Calculated properties

[r²SCAN] Ni₃Si (Pmmn, #59): g(E_F) = 0.52 per eV per atom
[r²SCAN] La4Ga2N (C2/m): bulk modulus (K) = 51.5 GPa
[r²SCAN] Al₄CuGa (C2/m, #12): Cu 3d orbital occupancy per atom = 9.7, barycentre of the filled part of the Cu 3d band referenced to the Fermi energy = -3.69 eV, Ga 4s orbital occupancy per atom = 1.2, barycentre of the filled part of the Ga 4s band referenced to the Fermi energy = -6.15 eV, Ga 4p orbital occupancy per atom = 2.3, barycentre of the filled part of the Ga 4p band referenced to the Fermi energy = -4.51 eV
[r2SCAN+rVV10] AlBr₃NS (P2₁/c, #14): absolute value of eQV_zz/h at the nitrogen nucleus = 2.67 MHz, N NQR frequency ν_NQR (highest line) = 2.10 MHz, principal component of the electric field gradient at the sulfur site = 20.3 ×10²¹ V/m², S quadrupolar asymmetry parameter η_Q = 0.84, absolute value of eQV_zz/h at the sulfur nucleus = 34.0 MHz, S NQR frequency ν_NQR (highest line) = 18.9 MHz
[r²SCAN] Ge₂Rh₂Sc (I4/mmm, #139): avg. Bader vol. (Sc) = 12.2 Å^3, avg. Bader vol. (Rh) = 18.6 Å^3, avg. Bader vol. (Ge) = 16.8 Å^3
[r2SCAN+rVV10] C₃H₄N₂S (Pbca, #61): m_e* = 2.90 m_e
[r2SCAN+rVV10] Br₆PaPb (R3̄, #148): energy above the convex hull = 21 meV atom⁻¹, cohesive energy (E_coh) = 3.79 eV per atom, ρ = 5.44 g/cm^3, E_form (SOC) = -1.391 eV per atom
[r2SCAN+rVV10] CaCuMnTe3 (P21/m): magnetic moment = 0.69 μ_B/atom